Computed values

At the HSE06 on r2SCAN geometries level, an H atom (neighbours Zn at 1.69 Å (which has 3 O), Zn at 1.72 Å (3 O); nearest O at 2.60 and 2.84 Å) at an O vacancy holding one H (charge +1; as H on metal; the missing O was bonded to 1 Ga and 3 Zn; nearest metals Zn at 1.8 Å, Zn at 1.8 Å, Zn at 2.2 Å, Ga at 2.7 Å and Zn at 3.3 Å) in amorphous oxide with a metal composition of In:Ga:Zn = 1:1:2 (remark: such values missed their lab check, which had only other elements; a learned potential made the glass) shows a ²H quadrupole coupling constant C_Q of 0.057 MHz and an EFG asymmetry parameter η of 0.40.
At the r2SCAN meta-GGA level, substitutional B on the Si site at a pure-edge threading dislocation (b = a) in silicon carbide (SiC) [No. 186] (4H polytype, Burgers vector 1/3⟨11-20⟩, line along [0001], glide plane (1-100), lowest core structure found, one defect per 10.1 Å of line) (remark: this method missed its lab check in Si; the core shifts or is rebuilt, so it depends on the defects' spacing; may not be converged with the cell's size; a better reconstructed core would probably bind less) shows a dislocation binding energy for a Fermi level 0.69 eV above the valence band maximum, positive if attractive of 2.74 eV and a dislocation binding energy for a Fermi level 1.38 eV above the valence band maximum, positive if attractive of 2.35 eV.
According to HSE06 on r2SCAN geometries, an O atom (bonded to 2 In and 1 Zn; to 3 In and 1 Zn without the defect; 3.85 Å from the defect) at an O vacancy with one H 4.0 Å away (charge -1; as H on metal; the missing O was bonded to 1 In, 1 Ga and 1 Zn; the metals nearest to the vacant site are Ga at 1.4 Å, In at 1.7 Å, Zn at 2.2 Å, Zn at 3.3 Å and In at 3.5 Å) in amorphous InGaZnO4 (remark: such values missed their lab check; a learned potential made the glass; metals trap two of the electrons, and in HSE06 such forms are almost never as stable as charge +1) has a C_Q (e²qQ/h) of ¹⁷O of 4.31 MHz.
According to rev-vdW-DF2//r2SCAN+rVV10, the etch step (*O)2SiF2 + HF(g) → (*O)SiF3 + *OH (HF breaking the Si-O back bond) on amorphous SiO2 (4.1 OH/nm²) (at a site where one Si atom starts bonded to F at 1.58, F at 1.58, O at 1.59, O at 1.61 Å, 1.45 nm² cell) (remark: r2SCAN+rVV10 missed its lab check on barriers; one patch of a glass that a learned potential made; one site of one small amorphous model; the surface is metastable, as it has a lower form) has a ΔE‡ relative to the adsorbed state of 1.04 eV.
At the r2SCAN+rVV10 level, SF6 adsorbed on hydroxylated β-Ga2O3(010) with 5.8 terminal OH and 5.8 bridging OH per nm² (coverage 0.73 per nm², intact) shows a deformation energy of the substrate of 0.01 eV, a deformation energy of the adsorbate of 0.01 eV, an interaction energy of adsorbate and substrate frozen in their adsorbed geometries of -0.42 eV and a nonlocal vdW term of the adsorption energy of -0.28 eV.
According to RPBE ΔSCF on r2SCAN+rVV10 geometries, a C atom (in C2H6Al; bonded to 3 H and Al; one of 2 alike) of the adsorbed product of the step AlMe3 → AlMe2* + Me* on bare Cu(111) surface (coverage 1.14 per nm²) (remark: its lab check passed, but had no case like this; the product may have lower forms) has a BE(C 1s) relative to the Fermi edge with single-line experimental calibration of 283.14 eV.
At the ωB97X-D3(BJ) level, gaseous NbF5(NHMe2)⁻ (doublet, anion of: (dimethylamine)pentafluoroniobium) shows a length of the shortest bond between central Nb and ligand F of 1.925 angstrom, a longest Nb(center)–F(ligand) distance of 2.002 angstrom, a Nb–N separation of 2.363 angstrom, a smallest F–Nb–F bond angle of 89 deg, a largest F–Nb–F bond angle of 176 deg and a θ_min(F–Nb–N) of 77 deg.
At the HSE06 hybrid DFT level, vanadium (V, which isn't a vacancy) on Al's site in alpha-Al2O3 [R-3c] (in its lowest form at each charge) (remark: not checked against measurements) shows a (0/-) thermodynamic transition level above the valence band edge of 5.11 eV, a pressure coefficient of ε(0/-1) − EV of 18 meV/GPa and a pressure coefficient of EC − ε(0/-1) of 33 meV/GPa.
At the r2SCAN on r2SCAN+rVV10 geometries level, intact adsorbed HNMe2 on hydroxylated anatase TiO2(001), with 4.7 terminal OH per nm² (coverage 0.78 per nm²) (remark: the real surface's full reconstruction is left out; at best metastable, as a reacted form is lower) shows a change in vacuum level on adsorption (after minus before) of -0.64 eV.
At the r2SCAN molecular dynamics level, one impact of a neutral 50 eV Ar atom on β-Si3N4(0001), 6.0 nm⁻² NH2 + 6.0 nm⁻² NH, + 5.3 nm⁻² HCl (incident along the normal, aimed at a point 0.1 Å from the highest Si atom, on a line that passes 1.22 Å from H 4.1 Å above the top and 0.33 Å from H 3.1 Å above the top, slab at 0 K, depths below the host's highest atom, negative above it) (remark: the total energy wasn't well conserved; one trajectory, not a mean) shows a kinetic energy of the projectile at t = 24.3 fs of 24.25 eV, a kinetic energy of the projectile at t = 30.1 fs of 20.76 eV, a kinetic energy of the projectile at t = 63.2 fs of 10.67 eV, a kinetic energy of the projectile at t = 150.1 fs of 1.11 eV, a kinetic energy of the projectile at t = 273 fs of 2.20 eV and a kinetic energy of the projectile at t = 379.4 fs of 1.34 eV.
At the PBEsol with a finer k-mesh on r2SCAN+rVV10 geometries level, a shorted capacitor of wurtzite Al0.67Sc0.33N (0001) on Pt(111) and under Hf-ended HfN(111) (8 cation planes thick, ordered alloy with zigzag chains of the rarer cation, fcc Pt and rock-salt HfN strained to fit the film, abrupt single-domain model, at the bottom electrode) (remark: the same calculation in r2SCAN+rVV10 missed its lab check; a band edge may be pinned at the Fermi level; includes any change in the interface's bonding) shows a switching-induced shift of the electron injection barrier (P away from minus toward the electrode) of -0.57 eV.
At the transition-state theory on PBEsol level, a single Al adatom at an A step (with a square microfacet), with Ti in every second site of its edge, of Al(111) (remark: the same calculation in r2SCAN+rVV10 missed its lab check on barriers; probably depends on the cell's size; the added element's arrangement is assumed; the prefactor is assumed, and may be tenfold off) shows a rate constant k(25 °C) per path for descent of the step by the exchange mechanism of 1.5e+11 s⁻¹ and a rate constant k(100 °C) per path for descent of the step by the exchange mechanism of 3.3e+11 s⁻¹.
At the DD-PBE0 on HSE06 geometries level, Ge on Zr's site next to interstitial O in monoclinic ZrO2 [P21/c] (charge +1, spin 1/2, about C1 symmetry, nucleus: O with 4 Zr at 2.14 to 2.28 Å, 2.79 Å from the atom with the most spin) shows a ¹⁷O A_iso of -4.30 MHz, a ¹⁷O dipolar hyperfine coupling T (A∥ = a_iso + 2T) of -3.01 MHz, an electric quadrupole interaction constant eQV_zz/h of O-17 of -0.76 MHz and a N↑ − N↓ in the atom's Voronoi cell of 0.016 electrons.
According to optB88-vdW//rev-vdW-DF2, Ru(acac)(CO)2* dissociation on Ru(10-15) (forming Ru(CO)2* + acac*) (acac: acetylacetonate) (remark: the same calculation in rev-vdW-DF2 missed its lab check; the barrier may be too low, as DFT didn't follow the whole path) has an activation barrier relative to the adsorbed reactant of 0.32 eV.
At the PBEsol ΔSCF on r2SCAN+rVV10 geometries level, a surface Ga atom (bonded to 3 N, and to O of the adsorbate; 0.1 Å below the adsorbate-free surface's top heavy atom) beside reacted AlMe2(OiPr) (split into C4H10AlO (on Ga and N) and CH3 (on Ga)) on bare GaN(10-10) (coverage 1.01 per nm²) (remark: its lab check passed, but had no case like this; other products may be lower) shows a Ga 2p3/2 BE shift from the substrate signal of 0.28 eV.
According to harmonic transition-state theory on RPBE//rev-vdW-DF2, the reaction H2* → 2 H* on Al/Co-terminated CoAl(110) precovered with 3.3 N(CH3)2 per nm² (0.91 nm² cell) (remark: the saddle is mainly another motion than the bond's breaking) has a log10 kf(200 °C) in s⁻¹ of 9.7, a log10 kf(300 °C) in s⁻¹ of 10.1, a log10 kf(400 °C) in s⁻¹ of 10.4, a log₁₀(k_−1/s⁻¹), reverse step, per site with θ = 1 for each reacting adsorbate, T = 300 °C of 1.5 and a log10 γ (reaction probability per gas-phase collision with the surface, no blocking by the layer, 300 °C) of -2.8.
At the DD-RSH-CAM level, Li on Dy's site in Dy2O3 [Ia-3] (on the 8a site with 6 O neighbours at a mean 2.28 Å) (remark: this charge state isn't settled) shows a Li–O nearest-neighbour bond length for charge +3 of 1.89 angstrom, a magnitude of the Li displacement from its lattice site for defect charge +3 of 0.66 angstrom, a Li–O nearest-neighbour bond length for charge +2 of 1.94 angstrom, a magnitude of the Li displacement from its lattice site for defect charge +2 of 0.77 angstrom, a Li–O nearest-neighbour bond length for charge +1 of 1.91 angstrom and a magnitude of the Li displacement from its lattice site for defect charge +1 of 0.70 angstrom.
According to r2SCAN meta-GGA, a Ga atom (bonded to 5 O; 3.19 Å from the defect) at an O vacancy holding one H (charge +1; as H on metal; the missing O was bonded to 2 In and 1 Zn; nearest metals In at 2.1 Å, Zn at 2.5 Å, Zn at 2.6 Å, In at 2.7 Å and Zn at 3.2 Å) in amorphous oxide with a metal composition of In:Ga:Zn = 2:1:2 (remark: such values missed their lab check; a learned potential made the glass; the sign means little, as η is near 1) has a ⁷¹Ga QCC (C_Q) of 20.9 MHz and an EFG asymmetry parameter η of 0.92.
According to r2SCAN+rVV10, the clean (2×2) adatom-reconstructed Si(111) surface, with rest atoms, after uptake of 11.7 Cl atoms/nm² (1.53 nm² cell) (remark: a rebuilt layer, which a real surface needn't reach; from a provisional projection) has a ⟨ICOHP⟩ of Cl–Si bonds, added Cl bound to 1 Si of -7.18 eV and an average Cl–Si ICOBI of added Cl atoms coordinated to 1 Si of 0.89.
At the r2SCAN meta-GGA level, titanium aluminide (TiAl) [No. 123] (L10 structure, in tension along [110], other stresses relaxed) (remark: past the first instability in r2SCAN) shows a lateral strain normal to both the tensile axis and [001] at 16.2% elongation of -1.1 % and a lateral strain normal to both the tensile axis and [001] at 17.5% elongation of -0.9 %.
At the PBEsol on rescaled r2SCAN geometries level, a boron interstitial defect (B_i) in Mo3Al [No. 223] (most stable site, B next to 5 Mo and 2 Al, B taken from α-rhombohedral B) (remark: not checked against measurements) shows a solution energy without ZPE correction of 2.48 eV.
According to r2SCAN+rVV10, the band of the N-C stretch of CH2 bonded to C and N (mixed with the N-C stretch of CH3 bonded to N; 2 modes per cell) at the reacting site after the step N-H* + Hf(NEtMe)4 → N-Hf(NEtMe)3* + HNEtMe on AlN(10-10), with one NH2 on each top Al and one H on each top N (0.9 nm² cell) (remark: noisy force constants; the product may have lower forms) has an intensity-weighted centroid of the harmonic frequencies of 1155 cm^-1.
According to HSE06 on r2SCAN geometries, ZnTe (space group F-43m) doped with Br to 1.1×10²¹ cm⁻³ (6.25% substitution of Te) (periodic array of neutral dopants, at the undoped r2SCAN+rVV10 lattice, no spin-orbit coupling) (remark: this method missed its lab check; the band is ill-defined at some k-points; the mass is rough, as the band is strongly mixed; the sampled k-points may miss some valleys) has an optical effective mass of electrons m*_opt of 0.312 m_0 and a ħω_p of 2.22 eV.
At the r2SCAN+rVV10 level, an MFM capacitor at V = 0 (film: Pca21 Hf0.5Zr0.5O2 (001), both electrodes: W (110)) (8 cation planes thick, ordered alloy, bcc W strained to fit the film, abrupt single-domain model, polarization counted from cubic fluorite, with Mo in place of the metal of the electrode's first plane at its top interface, polarized away from the top interface) (remark: the same calculation in HSE06 missed its lab check) shows an n-type Schottky barrier with polarisation pointing away from the interface of 1.63 eV, an electron Schottky barrier height with polarization pointing toward the interface of 2.04 eV, a hole Schottky barrier height with polarization pointing away from the interface of 2.99 eV and a hole barrier Φh at the interface with positive bound polarization charge of 2.58 eV.
At the HSE06+D3(BJ) level, a two-Hf-backed O dangling-bond trap near the amorphous HfO2/single-layer MoS2 interface (1.4 Å into the amorphous HfO2 from interface 2) (remark: one site in one model; shallow levels aren't counted) shows a stable defect charge at EF = EV of 1L-MoS2 of 1 e and an energetically favored charge state for a Fermi energy at the bottom of the conduction band of single-layer MoS2 of -1 e.
According to harmonic transition-state theory on rev-vdW-DF2, the elementary step *CH3OH → *CH2OH + *H on Rh(211) in the presence of 1.7 adsorbed MeCp per nm² (1.78 nm² cell) (remark: this method missed its lab check on clean surfaces' barriers; the layer has a lower arrangement that the search missed; any barrier to entering the layer is left out) has a log10 γ (reaction probability per gas-phase collision with the surface, no blocking by the layer, 300 °C) of -1.1.
According to PBEsol on r2SCAN geometries, a substitutional nickel impurity at the nitrogen site (Ni_N) in niobium nitride (NbN) [No. 187] (remark: not checked against measurements) has a defect formation energy of dissolved Ni, chemical potentials set by bulk Ni and N2 of 7.28 eV.
At the RPBE + harmonic transition-state theory on rescaled rev-vdW-DF2 geometries and vibrations level, O penetration into W(100) (1.2 O atoms/nm², from its most stable site on the surface to that up to 2.15 Å deep) (remark: the same calculation in rev-vdW-DF2 missed its lab check) shows a decimal logarithm of the rate constant k in reciprocal seconds at 200 °C of -40.8, a decimal logarithm of the rate constant k in reciprocal seconds at 300 °C of -31.5 and a decimal logarithm of the rate constant k in reciprocal seconds at 400 °C of -25.0.
At the HSE06-D3(BJ) on r2SCAN+rVV10 geometries level, a bilayer of GaSe-type Ga2SSe (Se-Ga-Ga-S from the bottom) on HfS2 in AbC CbbC stacking (sites lettered from the bottom, anions in capitals, strained to a common lattice) (remark: not checked against measurements; sensitive to the layer spacing, which this method didn't relax) shows an energy relative to AbC AccA stacking of 102.85 meV per unit cell.
At the transition-state theory on HSE06-D3(BJ)//r2SCAN+rVV10 level, the reaction Al(CH3)2* → AlCH3* + CH3* (decomposition of an adsorbed fragment; the group's CH3 moves to a surface Ga atom that is bonded to its site, and its Al atom bonds to a surface P atom that is two bonds from its site) at two bonded surface atoms (Ga-CH3 and P-Al(CH3)2) on otherwise clean GaP(110) (1.25 nm² cell) (remark: r2SCAN+rVV10 missed its lab check on barriers; the surface rearranged as it relaxed) shows a log₁₀(kf / s⁻¹) from the initial state, T = 400 °C of 9.7, a log₁₀(kf / s⁻¹) from the initial state, T = 550 °C of 10.3 and a log₁₀(kf / s⁻¹) from the initial state, T = 700 °C of 10.6.
At the HSE06 on r2SCAN geometries level, an O atom (bonded to 4 In; to 3 In without the defect; 3.23 Å from the defect) at interstitial H (charge -1; as a hydroxyl; nearest metals In at 2.6 Å, In at 3.0 Å, In at 3.0 Å, In at 3.3 Å and In at 3.3 Å) in a-In-Zn-O (cation ratio In:Zn = 5:1) (remark: such values missed their lab check; a learned potential made the glass; the structure isn't a minimum in HSE06; it may ionize in a larger cell; metals trap two of the electrons, and in HSE06 such forms are almost never as stable as charge +1; includes a lasting rearrangement of the glass) shows a C_Q (e²qQ/h) of ¹⁷O of -3.37 MHz.
At the r2SCAN with semicore states level, an O atom (bonded to 4 In at 2.05 to 2.51 Å) in amorphous In-Ga oxide (In:Ga = 3:1) (defect-free, quenched sample 7) (remark: such values missed their lab check; a learned potential made the glass) shows a C_Q (e²qQ/h) of ¹⁷O of -1.65 MHz.